First-principles data

nickel, substitutional Zn dopant, substitution level 1/27 by PBEsol -> density of states within about 0.4 eV of the Fermi level 1.458 states/eV per atom, spin polarisation near the Fermi level -63.93 %, largest spin moment on one atom 0.689 μB
D023 zirconium trialuminide (I4/mmm), neutral vacancy on the Zr sublattice, periodic cell with 40 atoms by LDA -> density of states within about 0.4 eV of the Fermi level 0.296 states/eV per atom
NbSSe3W (Pmm2), neutral vacancy on the W sublattice (next to 2 S and 4 Se), periodic cell with 24 atoms by PBE -> density of states within about 0.4 eV of the Fermi level 0.480 states/eV per atom
Nb2CN (Pm), B substituting for C (site 1 of 3), 1 in 6 by LAK -> density of states within about 0.4 eV of the Fermi level 0.404 states/eV per atom
YBa2Cu3O7 (Pmmm), Cl substituting for O (site 3 of 4), 7.14% Cl by PBEsol (remark: doubtful) -> density of states within about 0.4 eV of the Fermi level 0.292 states/eV per atom
tr3-calcium disilicide by rSCAN -> density of states within about 0.4 eV of the Fermi level 0.252 states/eV per atom
MoSe2Te2Ti (P3m1) by r²SCAN+rVV10 -> density of states within about 0.4 eV of the Fermi level 0.305 states/eV per atom
CGe3Si4 (P-43m) by r2SCAN -> density of states within about 0.4 eV of the Fermi level 0.053 states/eV per atom
hafnium (Fm-3m), neutral native Hf interstitial, periodic cell with 27 atoms by r2SCAN -> density of states within about 0.4 eV of the Fermi level 1.187 states/eV per atom
AsNbP (C2/m) by PBEsol -> density of states within about 0.4 eV of the Fermi level 0.173 states/eV per atom
Ta3Nb (Fm-3m), Ti substituting for Ta (next to 4 Nb and 4 Ta), 1 in 24 by PBEsol -> density of states within about 0.4 eV of the Fermi level 1.329 states/eV per atom
Nb3W (Pmmm), Re atom occupying a Nb lattice site (site 2 of 3), biaxial ε∥ = -0.8% in (100) ({110} in cubic indices), 1/24 substitution by PBEsol -> density of states within about 0.4 eV of the Fermi level 0.892 states/eV per atom